Computed values

[DFT (PBEsol)] MgAu8Al2 (space group P-1): density of states within about 0.4 eV of the Fermi level = 0.243 states/eV per atom
[mBEEF] Ag4TeSe5 (space group I4/m), Bi incorporated on the Se sublattice (next to 5 Ag and 1 Te), on 1 of 15 sublattice sites: density of states within about 0.4 eV of the Fermi level = 0.421 states/eV per atom
[BEEF-vdW] HfZr3Bi4 (space group Pmmn): density of states within about 0.4 eV of the Fermi level = 0.606 states/eV per atom
[BLYP] SrLaPd2As2 (space group P-3m1), Ba incorporated on the Sr sublattice, on 1 of 4 sublattice sites: density of states within about 0.4 eV of the Fermi level = 0.347 states/eV per atom